{"compound": "Co5PdTe12", "space_group": "C2/m", "method": "r2SCAN+rVV10", "average atomic basin volume of cobalt from Bader analysis [Å³]": 12.0, "average atomic basin volume of palladium from Bader analysis [Å³]": 17.7, "average atomic basin volume of tellurium from Bader analysis [Å³]": 28.7}
{"compound": "CuAgAuZn", "space_group": "I-4m2, No. 119", "method": "r2SCAN", "formation energy [eV atom⁻¹]": -0.1}
{"compound": "YZrSb2", "space_group": "R-3m, No. 166", "method": "r2SCAN+rVV10", "G [GPa]": 44.1, "elastic modulus (E) [GPa]": 112, "Poisson coefficient": 0.27, "density [g/cm³]": 6.55, "inverse volume compressibility [GPa]": 81.8, "universal anisotropy index A^U": 2.2}
{"compound": "Sr3Au6Ge2Si", "space_group": "P-3m1, No. 164", "method": "r2SCAN", "average interband ε₂ between 800 and 2500 nm": 14}